We ran r²SCAN+U on jimboite (manganese orthoborate) (T/K = 600) and found that its lattice thermal conductivity within one 100 nm grain (a) is 2.1 W/(m K), its lattice thermal conductivity within one 100 nm grain (b) is 2.2 W/(m K) and its lattice thermal conductivity within one 100 nm grain (c) is 1.9 W/(m K).
When orthorhombic KFe2S3 [No. 63] is calculated with r²SCAN and HSE06, the static dielectric constant is 9.9.
When trigonal ordered ZnSe0.5S0.5 [No. 156] is calculated with DFT (r2SCAN), the mean linear thermal expansion (100 K) is 3.3 ppm/K, the mean linear thermal expansion (200 K) is 6.7 ppm/K, the mean linear thermal expansion (300 K) is 7.7 ppm/K, the mean linear thermal expansion (400 K) is 8.1 ppm/K, the mean linear thermal expansion (500 K) is 8.3 ppm/K and the mean linear thermal expansion (700 K) is 8.5 ppm/K.
We ran DFT (r2SCAN) on kappa-phase Zr9Mo4Co and found that its mean phonon frequency (Zr) is 144 cm-1, its mean phonon frequency (Mo) is 165 cm-1 and its mean phonon frequency (Co) is 159 cm-1.
When holes in SrZn(CO3)2 [R-3] is calculated with r²SCAN+SOC, the Seebeck coefficient at 300 K (doping 1e+18 per cm³) is 744 μV/K, the Seebeck coefficient at 300 K (doping 1e+19 per cm³) is 546 μV/K, the Seebeck coefficient at 300 K (doping 1e+20 per cm³) is 349 μV/K and the Seebeck coefficient at 300 K (doping 1e+21 per cm³) is 163 μV/K.
We ran HSE06+SOC on mobile holes (h⁺) in monoclinic SrTiGe2O7 [No. 5] and found that its Seebeck coefficient at 900 K (doping 1e+18 per cm³) is 826 μV/K, its Seebeck coefficient at 900 K (doping 1e+19 per cm³) is 628 μV/K, its Seebeck coefficient at 900 K (doping 1e+20 per cm³) is 430 μV/K and its Seebeck coefficient at 900 K (doping 1e+21 per cm³) is 236 μV/K.
We ran DFT (r2SCAN) on tetragonal Ba2Fe2OS2F2 [No. 139] and found that its formation energy is -2.36 eV/atom.
When conduction electrons in tetragonal Be2GeSiAs4 [No. 82] is calculated with r²SCAN+SOC (remark: The undoped crystal's own electrons and holes change the coefficient by 10 μV/K or more up to 10¹⁸ per cm³ at 900 K, and the second set's often at heavier doping and lower temperature too. Those values hang on the gap, and on giving electrons and holes the same relaxation time. r2SCAN usually makes a gap too narrow. HSE06 gives these bands a gap of 1.15 eV), the Seebeck coefficient at 300 K (doping 1e+18 per cm³) is -348 μV/K, the Seebeck coefficient at 300 K (doping 1e+19 per cm³) is -165 μV/K and the Seebeck coefficient at 300 K (doping 1e+20 per cm³) is -50 μV/K.
When rhombohedral CaYS2 [No. 166] is calculated with DFT (r2SCAN), the highest phonon energy is 36 meV.
We ran HSE06+SOC on tetragonal Ca2Mg2As2O [No. 139] and found that its undoped Seebeck coefficient with scattering by density of states (900 K) is -909 μV/K.
We ran r²SCAN and r²SCAN+rVV10 on monoclinic K3Al2As3 [No. 11] and found that its electronic permittivity is 5.99, its ionic permittivity is 5.27, its refractive index is 2.45, its birefringence is 0.377, its reflectance below the gap is 0.176 and its electronic polarisability is 32.4 Å³ per formula unit.
When LaRuSi2 [P21/m] is calculated with DFT (r2SCAN), the superconducting gap is 0.30 meV, the gap spread is 64 %, the London penetration depth is 71 nm, the coherence length is 200 nm, the Sommerfeld coefficient with phonon enhancement is 7.1 mJ/(K² mol of formula units) and the states of both spins at Fermi level is 0.48 per eV per atom.